With r²SCAN+SOC, we obtain for Ga_Sn (4-fold site) in AgPt2Sn4 in R-3m, no. 166 (1 of 16 replaced) an electronic density of states near the Fermi level (within about 0.4 eV) of 0.338 states/eV per atom. With DFT-PBEsol, we obtain for fluorite-type CoSi2 an electronic density of states near the Fermi level (within about 0.4 eV) of 0.372 states/eV per atom. With DFT-PBEsol, we obtain for NiO in Fm-3m, no. 225 (remark: not the ground state) an electronic density of states near the Fermi level (within about 0.4 eV) of 0.900 states/eV per atom and a maximum atom-resolved spin moment of 0.799 Bohr magnetons. As measured, NiO (Fm-3m) has an ordered moment of 2 μB (for Ni, bulk). Calculations on Ca_Bi (q = 0) (site 2 of 2) in Bi2CaO6Ru in R3, no. 146 (30-atom host supercell) with DFT-r2SCAN yield an electronic density of states near the Fermi level (within about 0.4 eV) of 0.253 states/eV per atom, a near-EF spin polarization of -98.63 %, a total spin magnetic moment of the cell of 7 Bohr magnetons and a maximum atom-resolved spin moment of 1.531 Bohr magnetons. With optB88-vdW, we obtain for Ca3NSb2Sc in Immm, no. 71 an electronic density of states near the Fermi level (within about 0.4 eV) of 0.073 states/eV per atom. With HSEsol, we obtain for Au_Pt in Hf6PtSn in Pm-3, no. 200 (1 of 4 replaced) an electronic density of states near the Fermi level (within about 0.4 eV) of 0.646 states/eV per atom. With DFT-HSE06, we obtain for Cu2Ga7Y3 in R-3m, no. 166 an electronic density of states near the Fermi level (within about 0.4 eV) of 0.276 states/eV per atom. With optB88-vdW, we obtain for Sn5Sr3 in Cmcm, no. 63 an electronic density of states near the Fermi level (within about 0.4 eV) of 0.416 states/eV per atom. Calculations on Ta_Nb (8-fold site) in Nb6Si5 in C2/c, no. 15 (1 of 24 replaced) with DFT-PBEsol yield an electronic density of states near the Fermi level (within about 0.4 eV) of 0.528 states/eV per atom. With TM, we obtain for V_Nb (q = 0) in C6NbSi3Ti2 in P3m1, no. 156 (48-atom host supercell) an electronic density of states near the Fermi level (within about 0.4 eV) of 0.162 states/eV per atom. Calculations on Sn substituting for As in Zr5Pb3As in P63/mcm (1 in 4) with DFT-HSE06 yield an electronic density of states near the Fermi level (within about 0.4 eV) of 0.408 states/eV per atom. With DFT-HSE06, we obtain for Mn_Ru in B2IrLaRu in I-4m2, no. 119 (11.1% Mn substitution) an electronic density of states near the Fermi level (within about 0.4 eV) of 0.244 states/eV per atom. With HSE12s, we obtain for O_i (q = 0) in Hf6N8Sc in Fm-3m, no. 225 (30-atom host supercell) an electronic density of states near the Fermi level (within about 0.4 eV) of 0.119 states/eV per atom. With DFT-PBEsol, we obtain for a neutral S vacancy in Hf4SeS in P-6m2 (24-atom cell) an electronic density of states near the Fermi level (within about 0.4 eV) of 0.502 states/eV per atom. Calculations on B substituting for C (site 2 of 7) in Sn2Si6C7Ge in Cm (1 in 14) with DFT-PBEsol yield an electronic density of states near the Fermi level (within about 0.4 eV) of 0.031 states/eV per atom. With rev-vdW-DF2, we obtain for C_i (q = 0) in La2P2Pd5 in P4/mmm, no. 123 (36-atom host supercell) an electronic density of states near the Fermi level (within about 0.4 eV) of 0.353 states/eV per atom.